Ru(0001), with a full layer of H in fcc hollows, surface Ru atom (bonded to 2 H and 9 Ru, and to S of the adsorbate; 0.1 Å above the adsorbate-free surface's top heavy atom; one of 2 alike) beside intact adsorbed SO2, coverage 0.99 per nm² by r2SCAN ΔSCF on r2SCAN+rVV10 geometries (remark: a bond of the surface opens) → Ru 3d5/2 binding energy (referenced to the Fermi level, calibrated to one measured line) 279.80 eV, E<sub>B</sub>(Ru 3d5/2) − E<sub>B</sub>(substrate Ru 3d5/2) -0.19 eV, initial-state part of BE(Ru 3d5/2) − BE(substrate Ru 3d5/2) -0.25 eV, Ru 3d5/2 final-state shift vs. the substrate line 0.06 eV